DFT results

compound; symmetry; functional; result
Pd2SbTe3; P-3m1; DFT (r2SCAN); "permittivity at 633 nm (ε1) -16; permittivity at 633 nm (ε2) 21"
C13H12S2; P21212; r2SCAN+rVV10; "bulk over shear modulus 2.50; longitudinal sound speed 3.51 km/s; transverse sound speed 1.79 km/s; mean sound speed 2.01 km/s; Debye temperature 279 K; minimum lattice thermal conductivity 0.86 W/(m K)"
KAc(NH2)4; C2/c, monoclinic; r2SCAN with spin–orbit coupling; "valence spin splitting 0.00 meV; valence spin splitting coefficient α 0.00 eV Å; conduction spin splitting 0.00 meV; conduction spin splitting coefficient α 0.00 eV Å"
Ag2CuNiO4; P2/m; hybrid DFT (HSE06); "sizes of the largest moments within atomic spheres (Ni) 1.20 μB; sizes of the largest moments within atomic spheres (Cu) 1.06 μB; sizes of the largest moments within atomic spheres (O) 0.36 μB"